Simulation summary

We ran RPBE on germania (GeO2) (space group Pccn) (remark: doubtful: it includes the strain energy of another functional's geometry) and found that its energy of formation is -1.44 eV per atom. In experiments on GeO2 (phase not stated), the formation enthalpy is -131.7 kcal/mol (298 K). We ran PBE on ScLa2AlO6 (space group R3) and found that its energy of formation is -3.15 eV per atom.